the reaction HCOOH* → COOH* + H* on Mo(110) precovered with 4.5 N(CH3)2 per nm², 1.12 nm² cell by rev-vdW-DF2 (remark: not checked against measurements; the layer rearranges into a higher form than its reference, and a lower one may exist) => reaction energy relative to isolated adsorbed species, without coadsorbate interactions -0.71 eV
a single Na adatom on bare AlN(10-10) by HSE06//r2SCAN+rVV10 (remark: the same calculation in r2SCAN+rVV10 missed its lab check on barriers) => hopping barrier in the direction with the second-lowest diffusion barrier 0.717 eV
hafnium(IV) silicate (space group I4_1/amd, #141), complex of a titanium atom occupying a hafnium lattice site and a phosphorus atom occupying a silicon lattice site (TiHf–PSi), charge -3, spin 1, about C1 symmetry, nucleus: Ti with 7 O at 2.10 to 2.44 Å, part of the defect and with the most spin by r2SCAN on HSE06 geometries (remark: not checked against measurements) => nuclear quadrupole coupling constant CQ of ⁴⁷Ti 45.5 MHz
a-In-Ga-O (cation ratio In:Ga = 1:2), O atom (bonded to 1 In and 2 Ga; 3.16 Å from the defect) at interstitial H (charge -1; as H on metal; nearest metals Ga at 1.7 Å, In at 1.9 Å, Ga at 3.0 Å, Ga at 3.3 Å and In at 3.3 Å) by LAK on r2SCAN geometries (remark: such values missed their lab check; a learned potential made the glass; usually not the lowest form at this charge) => ¹⁷O QCC (C_Q) 5.55 MHz
wurtzite beryllium monoxide (space group P6_3mc, #186), boron atom occupying an oxygen lattice site (BO), charge state -3, free-carrier scattering neglected, defect concentration 1 × 10²⁰ cm⁻³, directionally averaged by PBEsol (partly with r2SCAN force constants) + T-matrix and Boltzmann transport (remark: the same calculation in r2SCAN missed its lab check on dopants that give free carriers; the defect's scattering is probably a little low) => suppression of the phonon thermal conductivity at room temperature 61 %, extra thermal resistivity at room temperature 4.2 m K/kW
amorphous In-Zn oxide (In:Zn = 2:1), O atom (bonded to 3 In and 1 Zn; 3.75 Å from the defect) at an O vacancy with one H 2.8 Å away (charge -1; as H on metal; the missing O was bonded to 3 In; the metals nearest to the vacant site are In at 1.4 Å, Zn at 2.0 Å, Zn at 2.4 Å, In at 2.5 Å and Zn at 3.2 Å) by r²SCAN (remark: such values missed their lab check; a learned potential made the glass; the structure isn't a minimum in HSE06; it may ionize in a larger cell; metals trap two of the electrons, and in HSE06 such forms are almost never as stable as charge +1) => ¹⁷O QCC (C_Q) -2.78 MHz, asymmetry ηQ of the quadrupole coupling tensor 0.23
AlIr (space group Pm-3m, #221), yttrium diffusing by the vacancy mechanism, on the Al sublattice, in a pair with one Al vacancy by RPBE on r2SCAN geometries (remark: not checked against measurements; activation energies built on it missed their lab check) => activation energy for migration in three dimensions 2.01 eV, highest saddle-point energy for solute jumps, relative to the most stable solute–vacancy pair 2.01 eV
short-circuited TiN(111)/wz-Al0.67Sc0.33N(0001)/TiN(111) heterostructure with each electrode terminated by its Ti plane, 8 cation planes thick, ordered alloy with zigzag chains of the rarer cation, rock-salt TiN strained to fit the film, abrupt single-domain model, with Al in place of all the outermost cations at its top interface, polarized away from the top interface, planes counted from the interface that the polarization points away from by r2SCAN+rVV10 (remark: not checked against measurements; the electrode is strained by up to 5.6%) => mean cation Bader charge q_Bader in cation plane 1 2.34 e, mean cation Bader charge q_Bader in cation plane 2 2.24 e, mean cation Bader charge q_Bader in cation plane 3 2.22 e, mean cation Bader charge q_Bader in cation plane 4 2.22 e, mean cation Bader charge q_Bader in cation plane 5 2.23 e, mean cation Bader charge q_Bader in cation plane 6 2.22 e